Calculated properties

A sheet of BiSbSeTe2 [C2/m] (1 layer) was studied in PBE+D3(BJ), where its enthalpy of formation equals -0.16 eV per atom.